CaNiZnAl2 [I4mm] (at the lattice parameters of SrNiZnAl2) was studied in HISS, where its lowest optical phonon frequency at Γ (imaginary shown as negative) equals 110.2 cm⁻¹.

Ru4GeSi3 [R3] was studied in PET-OMat-S (machine-learned potential), where its elastic stiffness c44 equals 74.81 GPa, its Poisson's ratio (Voigt–Reuss–Hill average) equals 0.307, its polycrystalline longitudinal sound velocity equals 5.890 km s⁻¹, its transverse wave speed c_T in a polycrystalline solid equals 3.110 km s⁻¹ and its Debye temperature from elastic wave velocities equals 433.6 K.